Calculated properties

- monoclinic Ca$_2$La$_2$Pd$_2$CuAg [Cm]: HSE06 hybrid DFT calculated band gap 0.0 eV
- monoclinic tungsten oxydichloride (WOCl$_2$) [C2/m]: rev-vdW-DF2 density of states within about 0.2 eV of the Fermi level 0.261 states/eV per atom
- hexagonal tin ditelluride (SnTe$_2$) [P6$_3$mc]: rev-vdW-DF2 density of states within about 0.2 eV of the Fermi level 0.585 states/eV per atom
- tetragonal PbCoS$_2$ (lead cobalt sulfide) [P4/nmm], AFM, alternating (110) planes: DFT (PBEsol) density of states within about 0.4 eV of the Fermi level 0.568 states/eV per atom, energy relative to the ferromagnetic start -17.91 meV per Co atom
- tetragonal Cr-Rh-Cu-Al compound CrRh$_4$CuAl$_2$ [P4/mmm]: SevenNet-l3i5 (machine-learned potential) (remark: without LO-TO splitting) highest zone-center phonon 360 cm-1
- rhombohedral Rb-K-Mg-Bi compound Rb$_2$K$_2$MgBi$_2$ [R-3m]: MACE-MPA-0 (machine-learned potential) elastic constant C44 2.77 GPa, Poisson's ratio (Hill average) 0.343, longitudinal speed of sound in a polycrystal 2.238 km/s, transverse speed of sound in a polycrystal 1.094 km/s, elastic Debye temperature 98.90 K
- tetragonal ordered Nb$_2$W$_{2.5}$Mo$_{0.5}$ [P4/mmm]: r2SCAN meta-GGA (remark: doubtful: two programs disagree under PBEsol) refractive index at 589 nm 3.181, extinction coefficient at 589 nm 3.433
- hexagonal Ag-Sn compound Ag$_3$Sn [P6$_3$/mmc], biaxially strained by -0.8% in the (10-10) plane: DFT (PBEsol) energy relative to the unstrained cell 0.833 meV/atom, mean in-plane stress, positive in tension -0.976 GPa
- Nb4Ir4Ga2BiSb [I-4], +6.75% shear strain between [110] and [001]: DFT (PBEsol) (remark: doubtful) electron effective mass 0.25 m_e
- rhombohedral Y$_3$InAlN$_5$ (yttrium indium aluminum nitride) [R3m]: DFT (PBEsol) volume 13 Å³/atom
- trigonal Li$_2$HfBr$_6$ (lithium hafnium bromide) [P-31m]: TASK calculated smallest direct gap 4.377 eV
- monoclinic Ti$_3$Se$_4$ (titanium selenide) [C2/m], applied [010]–[001] shear of +3.6%: PBEsol+DMFT largest lasting moment of a d shell in the paramagnet 0.498 μB, largest instantaneous moment of a d shell 1.601 μB, mass enhancement of the quasiparticles 1.393